Calculated properties

## cubic MnFeRh2 (Fm-3m)
PBEsol results
remark: doubtful
mean atomic volume: 13.3 Å³ per atom

## trigonal SnPtSe4 (P-3m1), Al substitutional on Sn (AlSn), 1 out of 4
rev-vdW-DF2 results
density of states within about 0.4 eV of the Fermi energy: 0.207 states/eV per atom

## trigonal ordered In0.75Ga0.25Se (P3m1)
PBE+D3(BJ) results
lattice constant a: 3.954 angstrom
lattice constant c: 16.55 angstrom
density ρ: 5.409 g cm⁻³
mean nearest-neighbor separation: 2.612 angstrom
mean separation ⟨d⟩ between gallium and its 4 closest neighbors: 2.558 angstrom

## AlAs(110) surface, 8.1 Å slab
PBE results
surface formation energy: 0.70 J m-2

## ilmenite-type ZnGeO3
PBE0@PBE results
calculated max. energy gap near EF: 5.056 eV
calculated occupied-unoccupied gap: 5.056 eV

## rhombohedral In7Te10 (R32), Sb substitutional on Te (SbTe) (site 2 of 5), 1 out of 20
PBEsol results
lattice constant a: 14.93 angstrom
lattice constant c: 18.86 angstrom
doped-site bond distance d_avg, averaged over the 2 nearest neighbours: 2.820 angstrom
relative change in mean atomic volume: 1.117 %

## tetragonal MnPtSb (P42/mmc)
SevenNet-l3i5 (machine-learned potential) results
K0: 129 GPa

## rhombohedral BaSrTi2O6 (R3m)
PBEsol results
highest Γ-point phonon frequency of the simulation cell: 788.6 cm-1

## monoclinic ordered ZnS0.5Se0.5 (Cm)
PBE results
one-third of the trace of the high-frequency dielectric tensor: 6.638
directionally averaged long-wavelength refractive index: 2.576

## orthorhombic Nb2VN3 (Pmn21)
PBE results
mean atomic volume: 10.2 Å³ per atom

## trigonal H2CdO2 (P-3m1), ultrathin sheet, N = 3 layers
r2SCAN+D3(BJ) results
average electron effective mass: 0.33 mₑ

## trigonal YSc2In3N6 (P3m1), neutral missing Sc atom (VSc) (site 1 of 2), supercell size: 36 atoms, reference: pure elements
SevenNet-0+D3(BJ) (machine-learned potential) results
E_f: 6.38 eV